First-principles data

Crystal & System & Theory & Lower bound for the imaginary wavenumber at the transition state [cm⁻¹] \\
\hline
α-cristobalite SiO2(101) surface with 4.9 single silanols/nm² & etch step (*O)Si(OH)3 + H2O(g) → *OH + Si(OH)4(g) (H2O breaking the last Si-O back bond, with a neighbouring group of the surface as the proton's relay; once the site has reacted with 2 H2O), 1.63 nm² slab model & r2SCAN+rVV10 & 611 \\